First-principles data

Compound  System  Method  Remark  Result
amorphous-phase InGaZnO4  In atom (neighbours O at 2.07, 2.11, 2.14, 2.17 and 2.20 Å; nearest metal Zn at 3.06 Å; 2.31 Å from the defect) at an O vacancy (charge +2; the missing O was bonded to 2 In, 1 Ga and 1 Zn; nearest metals In at 2.3 Å, Zn at 2.4 Å, In at 2.5 Å, Ga at 2.8 Å and Zn at 3.3 Å)  r²SCAN  not checked against measurements; a learned potential made the glass; without the cell's charged background, about 0.2 eV higher per unit of positive charge; with the core hole its sign may differ  initial-state contribution to the In 1s binding energy shift from the average over In atoms in the defect-free film 0.52 eV; change in the atom's initial-state In 1s binding energy on introducing the defect 0.51 eV
amorphous In-Ga-Zn oxide (In:Ga:Zn = 2:2:1)  In atom (bonded to 6 O; 3.36 Å from the defect) at interstitial H (charge -1; as H on metal; nearest metals Zn at 1.8 Å, In at 1.8 Å, Ga at 2.5 Å, Ga at 3.1 Å and In at 3.2 Å)  r²SCAN  not checked against measurements; a learned potential made the glass; usually not the lowest form at this charge; without the cell's charged background, about 0.2 eV higher per unit of positive charge; with the core hole its sign may differ  initial-state contribution to the In 1s binding energy shift from the average over In atoms in the defect-free film -0.01 eV; change in the atom's initial-state In 1s binding energy on introducing the defect 0.01 eV
amorphous In-Ga-Zn oxide (In:Ga:Zn = 2:1:2)  In atom (with a share of the trapped electrons; neighbours O at 2.15, 2.15, 2.17 and 2.20 Å; nearest metal Zn at 2.73 Å; 1.88 Å from the defect) at an O vacancy (charge 0; the missing O was bonded to 1 In, 1 Ga and 2 Zn; nearest metals Zn at 1.5 Å, Ga at 1.7 Å, In at 1.9 Å, Zn at 2.6 Å and Zn at 3.6 Å)  r²SCAN  not checked against measurements; a learned potential made the glass; with the core hole its sign may differ  initial-state contribution to the In 1s binding energy shift from the average over In atoms in the defect-free film 0.28 eV; change in the atom's initial-state In 1s binding energy on introducing the defect 0.43 eV
a-InGaZnO (In:Ga:Zn = 3:1:2)  In atom (bonded to 6 O; 3.45 Å from the defect) at interstitial H (charge -1; as a hydroxyl; nearest metals Zn at 2.3 Å, Zn at 2.5 Å, In at 2.6 Å, In at 2.6 Å and In at 2.9 Å)  r²SCAN  not checked against measurements; a learned potential made the glass; it may ionize in a larger cell; metals trap two of the electrons, and in HSE06 such forms are almost never as stable as charge +1; without the cell's charged background, about 0.2 eV higher per unit of positive charge; with the core hole its sign may differ  initial-state contribution to the In 1s binding energy shift from the average over In atoms in the defect-free film -0.10 eV; change in the atom's initial-state In 1s binding energy on introducing the defect 0.24 eV
amorphous-phase In2O3  In atom (bonded to 4 O and 2 H; to 6 O without the defect; 1.84 Å from the defect) at an O vacancy holding two H (charge 0; as two H on metals; the missing O was bonded to 4 In; nearest metals In at 1.8 Å, In at 2.4 Å, In at 2.5 Å, In at 3.1 Å and In at 3.7 Å)  r²SCAN  not checked against measurements; a learned potential made the glass; with the core hole its sign may differ  initial-state contribution to the In 1s binding energy shift from the average over In atoms in the defect-free film 0.54 eV; change in the atom's initial-state In 1s binding energy on introducing the defect 0.22 eV
amorphous In-Ga-O with In:Ga = 2:1  In atom (bonded to 5 O; 3.39 Å from the defect) at an O vacancy (charge 0; the missing O was bonded to 2 In and 1 Ga; nearest metals In at 1.7 Å, In at 1.7 Å, Ga at 2.6 Å, Ga at 3.1 Å and Ga at 3.3 Å)  r²SCAN  not checked against measurements; a learned potential made the glass; it may ionize in a larger cell; with the core hole its sign may differ  initial-state contribution to the In 1s binding energy shift from the average over In atoms in the defect-free film -0.41 eV; change in the atom's initial-state In 1s binding energy on introducing the defect -0.14 eV
amorphous In-Ga-O with In:Ga = 3:1  In atom (bonded to 5 O; 3.79 Å from the defect) at interstitial H (charge -1; as a hydroxyl; nearest metals Ga at 2.5 Å, In at 2.6 Å, In at 2.9 Å, Ga at 3.0 Å and In at 3.1 Å)  r²SCAN  not checked against measurements; a learned potential made the glass; metals trap two of the electrons, and in HSE06 such forms are almost never as stable as charge +1; without the cell's charged background, about 0.2 eV higher per unit of positive charge; with the core hole its sign may differ  initial-state contribution to the In 1s binding energy shift from the average over In atoms in the defect-free film 0.02 eV; change in the atom's initial-state In 1s binding energy on introducing the defect 0.07 eV
amorphous In-Ga-O with In:Ga = 1:1  In atom (bonded to 5 O; 2.71 Å from the defect) at interstitial H (charge -1; as a hydroxyl; nearest metals Ga at 2.3 Å, In at 2.5 Å, In at 2.7 Å, In at 2.7 Å and In at 2.9 Å)  r²SCAN  not checked against measurements; a learned potential made the glass; metals trap two of the electrons, and in HSE06 such forms are almost never as stable as charge +1; without the cell's charged background, about 0.2 eV higher per unit of positive charge; with the core hole its sign may differ  initial-state contribution to the In 1s binding energy shift from the average over In atoms in the defect-free film 0.30 eV; change in the atom's initial-state In 1s binding energy on introducing the defect 0.21 eV
a-InGaZnO (In:Ga:Zn = 5:1:6)  In atom (bonded to 5 O; 2.76 Å from the defect) at an O vacancy (charge +2; the missing O was bonded to 1 In, 1 Ga and 1 Zn; nearest metals Zn at 2.4 Å, Ga at 2.7 Å, In at 2.8 Å, Zn at 3.2 Å and Zn at 3.3 Å)  r²SCAN  not checked against measurements; a learned potential made the glass; without the cell's charged background, about 0.2 eV higher per unit of positive charge; with the core hole its sign may differ  initial-state contribution to the In 1s binding energy shift from the average over In atoms in the defect-free film 0.09 eV; change in the atom's initial-state In 1s binding energy on introducing the defect -0.26 eV
a-InGaZnO (In:Ga:Zn = 4:2:3)  In atom (bonded to 6 O; 3.48 Å from the defect) at interstitial H (charge -1; as a hydroxyl; nearest metals Zn at 2.6 Å, In at 2.6 Å, In at 2.7 Å, Ga at 2.8 Å and Ga at 3.1 Å)  r²SCAN  not checked against measurements; a learned potential made the glass; it may ionize in a larger cell; metals trap two of the electrons, and in HSE06 such forms are almost never as stable as charge +1; without the cell's charged background, about 0.2 eV higher per unit of positive charge; with the core hole its sign may differ  initial-state contribution to the In 1s binding energy shift from the average over In atoms in the defect-free film -0.10 eV; change in the atom's initial-state In 1s binding energy on introducing the defect -0.03 eV
amorphous In-Zn-O with In:Zn = 2:1  In atom (bonded to 4 O and 1 H; to 5 O without the defect; 2.22 Å from the defect) at an O vacancy holding two H (charge 0; as two H on metals; the missing O was bonded to 4 In; nearest metals In at 2.1 Å, In at 2.2 Å, In at 2.7 Å, In at 3.0 Å and In at 3.5 Å)  r²SCAN  not checked against measurements; a learned potential made the glass; the structure isn't a minimum in HSE06; with the core hole its sign may differ  initial-state contribution to the In 1s binding energy shift from the average over In atoms in the defect-free film 0.19 eV; change in the atom's initial-state In 1s binding energy on introducing the defect 0.43 eV
a-InGaZnO (In:Ga:Zn = 1:2:1)  In atom (neighbours O at 2.08, 2.08, 2.14, 2.19 and 2.20 Å; nearest metal Ga at 3.23 Å), defect-free, quenched sample 3  r²SCAN  not checked against measurements; a learned potential made the glass  initial-state contribution to the In 1s binding energy shift from the average over In atoms in the defect-free film 0.35 eV
amorphous In-Ga-Zn oxide (In:Ga:Zn = 1:1:2)  In atom (bonded to 5 O and 1 H; to 6 O without the defect; 2.28 Å from the defect) at an O vacancy holding two H (charge +2; as one H on metal and a hydroxyl; the missing O was bonded to 3 In and 1 Zn; nearest metals Zn at 1.9 Å, In at 2.0 Å, In at 2.3 Å, In at 2.9 Å and Zn at 3.7 Å)  r²SCAN  not checked against measurements; a learned potential made the glass; without the cell's charged background, about 0.2 eV higher per unit of positive charge; with the core hole its sign may differ  initial-state contribution to the In 1s binding energy shift from the average over In atoms in the defect-free film 0.89 eV; change in the atom's initial-state In 1s binding energy on introducing the defect 0.65 eV
amorphous In-Zn oxide (In:Zn = 1:1)  In atom (bonded to 5 O; 3.50 Å from the defect) at interstitial H (charge -1; as H on metal; nearest metals In at 1.8 Å, Zn at 1.9 Å, In at 2.5 Å, In at 2.8 Å and Zn at 2.8 Å)  r²SCAN  not checked against measurements; a learned potential made the glass; usually not the lowest form at this charge; without the cell's charged background, about 0.2 eV higher per unit of positive charge; with the core hole its sign may differ  initial-state contribution to the In 1s binding energy shift from the average over In atoms in the defect-free film 0.24 eV; change in the atom's initial-state In 1s binding energy on introducing the defect -0.14 eV
amorphous In-Zn oxide (In:Zn = 5:1)  In atom (bonded to 4 O; 3.43 Å from the defect) at interstitial H (charge +1; as a hydroxyl; nearest metals In at 2.6 Å, In at 2.7 Å, In at 2.9 Å, In at 3.0 Å and In at 3.2 Å)  r²SCAN  not checked against measurements; a learned potential made the glass; without the cell's charged background, about 0.2 eV higher per unit of positive charge; with the core hole its sign may differ  initial-state contribution to the In 1s binding energy shift from the average over In atoms in the defect-free film -0.08 eV; change in the atom's initial-state In 1s binding energy on introducing the defect 0.09 eV
a-InGaZnO (In:Ga:Zn = 2:1:1)  In atom (bonded to 5 O; to 6 O without the defect; 2.19 Å from the defect) at an O vacancy (charge 0; the missing O was bonded to 3 In and 1 Zn; nearest metals Zn at 1.8 Å, In at 1.9 Å, In at 2.1 Å, In at 2.2 Å and In at 3.6 Å)  r²SCAN  not checked against measurements; a learned potential made the glass; includes a lasting rearrangement of the glass; with the core hole its sign may differ  initial-state contribution to the In 1s binding energy shift from the average over In atoms in the defect-free film 0.15 eV; change in the atom's initial-state In 1s binding energy on introducing the defect 0.44 eV
a-InGaZnO (In:Ga:Zn = 5:1:3)  In atom (bonded to 5 O; 2.95 Å from the defect) at an O vacancy (charge +2; the missing O was bonded to 1 Ga and 2 Zn; nearest metals Zn at 2.4 Å, Zn at 2.5 Å, Ga at 2.7 Å, In at 2.9 Å and Ga at 3.4 Å)  r²SCAN  not checked against measurements; a learned potential made the glass; without the cell's charged background, about 0.2 eV higher per unit of positive charge; with the core hole its sign may differ  initial-state contribution to the In 1s binding energy shift from the average over In atoms in the defect-free film 0.43 eV; change in the atom's initial-state In 1s binding energy on introducing the defect -0.11 eV
a-InGaZnO (In:Ga:Zn = 2:1:3)  In atom (bonded to 5 O; 3.25 Å from the defect) at an O vacancy holding one H (charge +1; as H on metal; the missing O was bonded to 1 In, 2 Ga and 1 Zn; nearest metals Ga at 1.8 Å, Zn at 2.0 Å, Ga at 2.3 Å, In at 2.6 Å and In at 3.3 Å)  r²SCAN  not checked against measurements; a learned potential made the glass; without the cell's charged background, about 0.2 eV higher per unit of positive charge; with the core hole its sign may differ  initial-state contribution to the In 1s binding energy shift from the average over In atoms in the defect-free film 0.32 eV; change in the atom's initial-state In 1s binding energy on introducing the defect 0.16 eV
a-InGaZnO (In:Ga:Zn = 3:2:1)  In atom (bonded to 5 O; 3.97 Å from the defect) at an O vacancy holding one H (charge -1; as H on metal; the missing O was bonded to 3 In and 1 Ga; nearest metals Ga at 1.6 Å, In at 1.7 Å, In at 2.3 Å, In at 2.5 Å and Ga at 3.7 Å)  r²SCAN  not checked against measurements; a learned potential made the glass; it may ionize in a larger cell; metals trap two of the electrons, and in HSE06 such forms are almost never as stable as charge +1; without the cell's charged background, about 0.2 eV higher per unit of positive charge; with the core hole its sign may differ  initial-state contribution to the In 1s binding energy shift from the average over In atoms in the defect-free film -0.16 eV; change in the atom's initial-state In 1s binding energy on introducing the defect -0.27 eV
a-InGaZnO (In:Ga:Zn = 10:1:1)  In atom (neighbours O at 2.07, 2.09, 2.21 and 2.37 Å; H at 1.78 Å; nearest metal Zn at 3.15 Å; 1.78 Å from the defect) at an O vacancy holding two H (charge 0; as two H on metals; the missing O was bonded to 3 In and 1 Zn; nearest metals In at 2.1 Å, In at 2.2 Å, Zn at 2.3 Å, In at 3.1 Å and In at 3.2 Å)  r²SCAN  not checked against measurements; a learned potential made the glass; with the core hole its sign may differ  initial-state contribution to the In 1s binding energy shift from the average over In atoms in the defect-free film 0.01 eV; change in the atom's initial-state In 1s binding energy on introducing the defect -0.04 eV
amorphous In-Ga-Zn oxide (In:Ga:Zn = 4:1:1)  In atom (bonded to 5 O; 3.32 Å from the defect) at interstitial H (charge +1; as a hydroxyl; nearest metals In at 2.7 Å, Ga at 2.7 Å, In at 2.7 Å, In at 2.8 Å and In at 2.9 Å)  r²SCAN  not checked against measurements; a learned potential made the glass; without the cell's charged background, about 0.2 eV higher per unit of positive charge; with the core hole its sign may differ  initial-state contribution to the In 1s binding energy shift from the average over In atoms in the defect-free film 0.04 eV; change in the atom's initial-state In 1s binding energy on introducing the defect 0.14 eV
amorphous In-Ga-O with In:Ga = 1:2  In atom (bonded to 6 O; to 5 O without the defect; 3.14 Å from the defect) at interstitial H (charge +1; as a hydroxyl; nearest metals Ga at 2.5 Å, In at 2.6 Å, In at 2.6 Å, In at 2.9 Å and In at 2.9 Å)  r²SCAN  not checked against measurements; a learned potential made the glass; includes a lasting rearrangement of the glass; without the cell's charged background, about 0.2 eV higher per unit of positive charge; with the core hole its sign may differ  initial-state contribution to the In 1s binding energy shift from the average over In atoms in the defect-free film -0.06 eV; change in the atom's initial-state In 1s binding energy on introducing the defect 0.13 eV
amorphous In-Zn-O with In:Zn = 1:3  In atom (with a share of the trapped electrons; neighbours O at 2.11, 2.21, 2.30 and 2.38 Å; nearest metal Zn at 2.86 Å; 1.42 Å from the defect) at an O vacancy holding one H (charge -1; as H on metal; the missing O was bonded to 1 In and 3 Zn; nearest metals In at 1.4 Å, Zn at 1.8 Å, Zn at 2.1 Å, Zn at 2.7 Å and Zn at 3.3 Å)  r²SCAN  not checked against measurements; a learned potential made the glass; it may ionize in a larger cell; metals trap two of the electrons, and in HSE06 such forms are almost never as stable as charge +1; without the cell's charged background, about 0.2 eV higher per unit of positive charge; with the core hole its sign may differ  initial-state contribution to the In 1s binding energy shift from the average over In atoms in the defect-free film 0.09 eV; change in the atom's initial-state In 1s binding energy on introducing the defect 0.10 eV